First-principles data

LAK on r2SCAN geometries run on a-In-Zn-O (cation ratio In:Zn = 1:5), O atom (of a hydroxyl; neighbours Zn at 1.94 Å (which has 4 O), Zn at 1.97 Å (4 O), Zn at 2.40 Å (4 O); H at 1.014 Å; 1.01 Å from the defect) at interstitial H (charge +1; as a hydroxyl; nearest metals Zn at 2.3 Å, Zn at 2.4 Å, Zn at 2.5 Å, Zn at 2.6 Å and Zn at 3.1 Å) (remark: such values missed their lab check; a learned potential made the glass; the sign means little, as η is near 1) finished: ¹⁷O quadrupole coupling constant (C_Q) = 3.71 MHz, EFG tensor asymmetry = 0.97
LAK on r2SCAN geometries run on In2O3 in the amorphous phase, O atom (bonded to 4 In; 3.77 Å from the defect) at interstitial H (charge -1; as H on metal; nearest metals In at 1.9 Å, In at 2.0 Å, In at 2.8 Å, In at 3.0 Å and In at 3.3 Å) (remark: such values missed their lab check; a learned potential made the glass; usually not the lowest form at this charge) finished: ¹⁷O quadrupole coupling constant (C_Q) = 1.84 MHz
LAK on r2SCAN geometries run on amorphous Ga-Zn oxide (Ga:Zn = 5:1), O atom (bonded to 4 Ga; 3.27 Å from the defect) at an O vacancy (charge 0; the missing O was bonded to 3 Ga; nearest metals Ga at 1.6 Å, Ga at 1.7 Å, Ga at 2.3 Å, Ga at 3.2 Å and Ga at 3.3 Å) (remark: such values missed their lab check; a learned potential made the glass; includes a lasting rearrangement of the glass) finished: ¹⁷O quadrupole coupling constant (C_Q) = -2.44 MHz
HSE06 on r2SCAN geometries run on a-In-Ga-O (cation ratio In:Ga = 1:1), O atom (bonded to 1 In and 2 Ga; 2.58 Å from the defect) at an O vacancy (charge +2; the missing O was bonded to 3 Ga; nearest metals Ga at 2.2 Å, Ga at 2.2 Å, Ga at 2.8 Å, Ga at 2.9 Å and Ga at 3.5 Å) (remark: such values missed their lab check; a learned potential made the glass) finished: ¹⁷O quadrupole coupling constant (C_Q) = 5.73 MHz
HSE06 on r2SCAN geometries run on Ga2O3 in the amorphous phase, O atom (bonded to 3 Ga; 3.44 Å from the defect) at an O vacancy (charge +2; the missing O was bonded to 3 Ga; nearest metals Ga at 1.6 Å, Ga at 2.5 Å, Ga at 2.7 Å, Ga at 3.2 Å and Ga at 3.3 Å) (remark: such values missed their lab check; a learned potential made the glass) finished: ¹⁷O quadrupole coupling constant (C_Q) = 7.16 MHz
r2SCAN run on amorphous oxide with a metal composition of In:Ga:Zn = 2:1:3, O atom (bonded to 1 In, 1 Ga and 2 Zn; 3.94 Å from the defect) at interstitial H (charge +1; as a hydroxyl; nearest metals In at 2.4 Å, Zn at 2.4 Å, Zn at 2.5 Å, Zn at 2.6 Å and Zn at 2.7 Å) (remark: such values missed their lab check; a learned potential made the glass) finished: ¹⁷O quadrupole coupling constant (C_Q) = 1.19 MHz, EFG tensor asymmetry = 0.66
HSE06 on r2SCAN geometries run on amorphous In-Ga-Zn oxide (In:Ga:Zn = 4:2:3), O atom (bonded to 3 In; 3.11 Å from the defect) at an O vacancy with one H 2.8 Å away (charge -1; as H on metal; the missing O was bonded to 3 In; the metals nearest to the vacant site are In at 1.9 Å, In at 2.0 Å, In at 2.5 Å, In at 3.1 Å and In at 3.2 Å) (remark: such values missed their lab check; a learned potential made the glass; metals trap two of the electrons, and in HSE06 such forms are almost never as stable as charge +1) finished: ¹⁷O quadrupole coupling constant (C_Q) = 5.76 MHz
r2SCAN run on a-Ga-Zn-O (cation ratio Ga:Zn = 1:2), O atom (bonded to 4 Zn; 3.20 Å from the defect) at interstitial H (charge +1; as a hydroxyl; nearest metals Zn at 2.4 Å, Ga at 2.4 Å, Zn at 2.5 Å, Zn at 2.7 Å and Ga at 2.9 Å) (remark: such values missed their lab check; a learned potential made the glass) finished: ¹⁷O quadrupole coupling constant (C_Q) = 2.34 MHz, EFG tensor asymmetry = 0.44
HSE06 on r2SCAN geometries run on amorphous In-Ga-Zn oxide (In:Ga:Zn = 1:1:4), O atom (bonded to 1 In, 1 Ga and 2 Zn; 3.26 Å from the defect) at an O vacancy (charge 0; the missing O was bonded to 4 Zn; nearest metals Zn at 1.6 Å, Zn at 1.7 Å, Zn at 1.8 Å, Zn at 1.8 Å and Ga at 3.5 Å) (remark: such values missed their lab check; a learned potential made the glass; the sign means little, as η is near 1) finished: ¹⁷O quadrupole coupling constant (C_Q) = -1.55 MHz
HSE06 on r2SCAN geometries run on amorphous oxide with a metal composition of In:Ga:Zn = 3:1:1, O atom (bonded to 3 In and 1 Ga; 3.45 Å from the defect) at an O vacancy holding one H (charge +1; as H on metal; the missing O was bonded to 2 In, 1 Ga and 1 Zn; nearest metals Ga at 1.7 Å, In at 2.2 Å, In at 2.3 Å, Zn at 2.7 Å and Ga at 3.2 Å) (remark: such values missed their lab check; a learned potential made the glass; includes a lasting rearrangement of the glass) finished: ¹⁷O quadrupole coupling constant (C_Q) = -1.89 MHz
HSE06 on r2SCAN geometries run on amorphous oxide with a metal composition of In:Ga:Zn = 2:1:1, O atom (bonded to 2 In, 1 Ga and 1 Zn; 3.93 Å from the defect) at interstitial H (charge -1; as a hydroxyl; nearest metals Zn at 2.6 Å, Ga at 2.7 Å, In at 2.7 Å, In at 2.7 Å and Zn at 3.1 Å) (remark: such values missed their lab check; a learned potential made the glass; it may ionize in a larger cell; metals trap two of the electrons, and in HSE06 such forms are almost never as stable as charge +1) finished: ¹⁷O quadrupole coupling constant (C_Q) = -2.67 MHz
LAK on r2SCAN geometries run on a-In-Ga-O (cation ratio In:Ga = 1:2), O atom (bonded to 1 In and 2 Ga; 2.67 Å from the defect) at an O vacancy (charge 0; the missing O was bonded to 3 Ga; nearest metals Ga at 1.4 Å, Ga at 1.6 Å, Ga at 2.3 Å, In at 3.2 Å and In at 3.7 Å) (remark: such values missed their lab check; a learned potential made the glass; includes a lasting rearrangement of the glass) finished: ¹⁷O quadrupole coupling constant (C_Q) = 4.93 MHz
HSE06 on r2SCAN geometries run on a-In-Ga-O (cation ratio In:Ga = 1:5), O atom (bonded to 3 Ga; 3.17 Å from the defect) at interstitial H (charge +1; as a hydroxyl; nearest metals Ga at 2.3 Å, Ga at 2.6 Å, Ga at 2.8 Å, Ga at 2.8 Å and Ga at 2.8 Å) (remark: such values missed their lab check; a learned potential made the glass) finished: ¹⁷O quadrupole coupling constant (C_Q) = 5.91 MHz
r2SCAN run on a-Ga-Zn-O (cation ratio Ga:Zn = 1:1), O atom (bonded to 2 Ga and 1 Zn; 2.84 Å from the defect) at interstitial H (charge -1; as a hydroxyl; nearest metals Zn at 2.2 Å, Zn at 2.4 Å, Ga at 2.5 Å, Ga at 3.0 Å and Ga at 3.0 Å) (remark: such values missed their lab check; a learned potential made the glass; metals trap two of the electrons; includes a lasting rearrangement of the glass) finished: ¹⁷O quadrupole coupling constant (C_Q) = 5.66 MHz, EFG tensor asymmetry = 0.42
HSE06 on r2SCAN geometries run on a-In-Ga-O (cation ratio In:Ga = 3:1), O atom (bonded to 3 In and 1 Ga at 1.90 to 2.34 Å), melt-quench model no. 8, without defects (remark: such values missed their lab check; a learned potential made the glass) finished: ¹⁷O quadrupole coupling constant (C_Q) = -2.78 MHz
r2SCAN run on amorphous In-Ga-Zn oxide (In:Ga:Zn = 1:3:6), O atom (bonded to 4 Zn; 3.43 Å from the defect) at an O vacancy with one H 2.9 Å away (charge -1; as H on metal; the missing O was bonded to 1 Ga and 3 Zn; the metals nearest to the vacant site are Zn at 1.7 Å, Ga at 1.7 Å, Zn at 1.7 Å, Zn at 2.6 Å and Zn at 2.9 Å) (remark: such values missed their lab check; a learned potential made the glass; metals trap two of the electrons, and in HSE06 such forms are almost never as stable as charge +1; the sign means little, as η is near 1) finished: ¹⁷O quadrupole coupling constant (C_Q) = 1.20 MHz, EFG tensor asymmetry = 0.93
HSE06 on r2SCAN geometries run on amorphous In-Zn oxide (In:Zn = 2:1), O atom (bonded to 3 In and 1 Zn; 3.44 Å from the defect) at interstitial H (charge -1; as H on metal; nearest metals In at 1.9 Å, In at 2.0 Å, In at 2.2 Å, In at 3.0 Å and Zn at 3.3 Å) (remark: such values missed their lab check; a learned potential made the glass; usually not the lowest form at this charge; includes a lasting rearrangement of the glass) finished: ¹⁷O quadrupole coupling constant (C_Q) = 3.02 MHz
HSE06 on r2SCAN geometries run on a-In-Zn-O (cation ratio In:Zn = 1:3), O atom (bonded to 1 In and 3 Zn; 3.01 Å from the defect) at interstitial H (charge -1; as a hydroxyl; nearest metals Zn at 2.4 Å, Zn at 2.9 Å, In at 2.9 Å, Zn at 2.9 Å and In at 3.0 Å) (remark: such values missed their lab check; a learned potential made the glass; it may ionize in a larger cell; metals trap two of the electrons, and in HSE06 such forms are almost never as stable as charge +1; includes a lasting rearrangement of the glass) finished: ¹⁷O quadrupole coupling constant (C_Q) = -2.73 MHz
r2SCAN run on amorphous oxide with a metal composition of In:Ga:Zn = 1:1:2, O atom (bonded to 1 In, 1 Ga and 2 Zn; 2.56 Å from the defect) at an O vacancy with one H 4.3 Å away (charge -1; as H on metal; the missing O was bonded to 2 In and 2 Zn; the metals nearest to the vacant site are In at 1.7 Å, Zn at 1.9 Å, Zn at 2.0 Å, Zn at 2.6 Å and Zn at 3.3 Å) (remark: such values missed their lab check; a learned potential made the glass; it may ionize in a larger cell; metals trap two of the electrons, and in HSE06 such forms are almost never as stable as charge +1; includes a lasting rearrangement of the glass) finished: ¹⁷O quadrupole coupling constant (C_Q) = 2.18 MHz, EFG tensor asymmetry = 0.27
r2SCAN run on a-In-Zn-O (cation ratio In:Zn = 5:1), O atom (bonded to 2 In and 1 Zn; to 3 In and 1 Zn without the defect; 2.61 Å from the defect) at interstitial H (charge +1; as a hydroxyl; nearest metals In at 2.6 Å, In at 2.7 Å, In at 2.8 Å, In at 2.9 Å and In at 3.0 Å) (remark: such values missed their lab check; a learned potential made the glass) finished: ¹⁷O quadrupole coupling constant (C_Q) = 3.32 MHz, EFG tensor asymmetry = 0.49
LAK on r2SCAN geometries run on amorphous In-Zn oxide (In:Zn = 1:2), O atom (bonded to 1 In and 3 Zn; 3.42 Å from the defect) at interstitial H (charge -1; as a hydroxyl; nearest metals Zn at 2.2 Å, Zn at 2.4 Å, Zn at 2.5 Å, Zn at 2.5 Å and Zn at 2.6 Å) (remark: such values missed their lab check; a learned potential made the glass; it may ionize in a larger cell; metals trap two of the electrons, and in HSE06 such forms are almost never as stable as charge +1; includes a lasting rearrangement of the glass) finished: ¹⁷O quadrupole coupling constant (C_Q) = -2.13 MHz
HSE06 on r2SCAN geometries run on amorphous In-Ga-Zn oxide (In:Ga:Zn = 1:2:1), O atom (bonded to 1 In and 2 Ga at 1.88 to 2.15 Å), defect-free, quenched sample 8 (remark: such values missed their lab check; a learned potential made the glass) finished: ¹⁷O quadrupole coupling constant (C_Q) = -4.24 MHz
r2SCAN run on amorphous oxide with a metal composition of In:Ga:Zn = 3:2:1, O atom (bonded to 2 In and 1 Zn at 1.96 to 2.12 Å), melt-quench model no. 3, without defects (remark: such values missed their lab check; a learned potential made the glass) finished: ¹⁷O quadrupole coupling constant (C_Q) = 5.20 MHz, EFG tensor asymmetry = 0.04
HSE06 on r2SCAN geometries run on amorphous oxide with a metal composition of In:Ga:Zn = 2:1:2, O atom (bonded to 2 In and 1 Zn; 3.06 Å from the defect) at interstitial H (charge +1; as a hydroxyl; nearest metals Zn at 2.4 Å, In at 2.7 Å, In at 2.7 Å, In at 2.8 Å and Zn at 2.9 Å) (remark: such values missed their lab check; a learned potential made the glass) finished: ¹⁷O quadrupole coupling constant (C_Q) = 3.83 MHz
r2SCAN run on amorphous In-Ga-Zn oxide (In:Ga:Zn = 5:1:6), O atom (bonded to 1 In, 1 Ga and 1 Zn; to 1 In, 1 Ga and 2 Zn without the defect; 1.76 Å from the defect) at interstitial H (charge -1; as a hydroxyl; nearest metals Zn at 2.3 Å, Zn at 2.4 Å, Zn at 2.5 Å, In at 2.9 Å and Zn at 2.9 Å) (remark: such values missed their lab check; a learned potential made the glass; it may ionize in a larger cell; metals trap two of the electrons, and in HSE06 such forms are almost never as stable as charge +1; includes a lasting rearrangement of the glass) finished: ¹⁷O quadrupole coupling constant (C_Q) = 4.87 MHz, EFG tensor asymmetry = 0.10
r2SCAN run on a-Ga-Zn-O (cation ratio Ga:Zn = 1:5), O atom (bonded to 4 Zn; 3.13 Å from the defect) at an O vacancy holding one H (charge +1; as H on metal; the missing O was bonded to 1 Ga and 2 Zn; nearest metals Ga at 1.7 Å, Zn at 1.9 Å, Zn at 2.1 Å, Ga at 3.2 Å and Zn at 3.2 Å) (remark: such values missed their lab check; a learned potential made the glass) finished: ¹⁷O quadrupole coupling constant (C_Q) = -1.32 MHz, EFG tensor asymmetry = 0.27
r2SCAN run on a-In-Ga-O (cation ratio In:Ga = 2:1), O atom (bonded to 1 In and 2 Ga; 1.98 Å from the defect) at interstitial H (charge -1; as a hydroxyl; nearest metals Ga at 2.5 Å, In at 2.5 Å, In at 2.9 Å, In at 2.9 Å and Ga at 2.9 Å) (remark: such values missed their lab check; a learned potential made the glass; metals trap two of the electrons, and in HSE06 such forms are almost never as stable as charge +1; includes a lasting rearrangement of the glass) finished: ¹⁷O quadrupole coupling constant (C_Q) = 3.86 MHz, EFG tensor asymmetry = 0.10
LAK on r2SCAN geometries run on amorphous oxide with a metal composition of In:Ga:Zn = 10:1:1, O atom (of a hydroxyl; neighbours In at 2.12 Å (which has 5 O), Zn at 2.17 Å (4 O), In at 2.35 Å (6 O); H at 0.987 Å; 0.99 Å from the defect) at interstitial H (charge -1; as a hydroxyl; nearest metals In at 2.3 Å, Zn at 2.4 Å, In at 2.5 Å, In at 2.7 Å and In at 2.9 Å) (remark: such values missed their lab check; a learned potential made the glass; it may ionize in a larger cell; metals trap two of the electrons, and in HSE06 such forms are almost never as stable as charge +1; includes a lasting rearrangement of the glass) finished: ¹⁷O quadrupole coupling constant (C_Q) = -4.43 MHz, EFG tensor asymmetry = 0.25
HSE06 on r2SCAN geometries run on low-density a-InGaZnO4 model with ρ = 5.24 g·cm⁻³, O atom (bonded to 1 In, 2 Ga and 1 Zn; 2.88 Å from the defect) at an O vacancy holding one H (charge -1; as H on metal; the missing O was bonded to 2 In and 1 Zn; nearest metals In at 1.5 Å, In at 1.8 Å, Zn at 2.1 Å, Ga at 3.3 Å and Zn at 3.5 Å) (remark: such values missed their lab check; a learned potential made the glass; it may ionize in a larger cell; metals trap two of the electrons, and in HSE06 such forms are almost never as stable as charge +1) finished: ¹⁷O quadrupole coupling constant (C_Q) = 4.25 MHz
HSE06 on r2SCAN geometries run on amorphous Ga-Zn oxide (Ga:Zn = 2:1), O atom (bonded to 1 Ga and 2 Zn; 3.19 Å from the defect) at interstitial H (charge -1; as H on metal; nearest metals Zn at 1.7 Å, Zn at 1.7 Å, Ga at 2.5 Å, Ga at 3.1 Å and Ga at 3.3 Å) (remark: such values missed their lab check; a learned potential made the glass; usually not the lowest form at this charge; includes a lasting rearrangement of the glass) finished: ¹⁷O quadrupole coupling constant (C_Q) = 4.87 MHz
HSE06 on r2SCAN geometries run on a-In-Zn-O (cation ratio In:Zn = 1:1), O atom (bonded to 2 In and 1 Zn; 3.41 Å from the defect) at an O vacancy with one H 2.0 Å away (charge -1; as H on metal; the missing O was bonded to 1 In and 3 Zn; the metals nearest to the vacant site are In at 1.6 Å, Zn at 1.9 Å, Zn at 2.1 Å, Zn at 2.6 Å and Zn at 3.3 Å) (remark: such values missed their lab check; a learned potential made the glass; it may ionize in a larger cell; metals trap two of the electrons, and in HSE06 such forms are almost never as stable as charge +1) finished: ¹⁷O quadrupole coupling constant (C_Q) = 5.70 MHz
r2SCAN run on amorphous oxide with a metal composition of In:Ga:Zn = 2:3:1, O atom (bonded to 1 In, 1 Ga and 2 Zn at 1.88 to 2.11 Å), melt-quench model no. 7, without defects (remark: such values missed their lab check; a learned potential made the glass) finished: ¹⁷O quadrupole coupling constant (C_Q) = -1.38 MHz, EFG tensor asymmetry = 0.85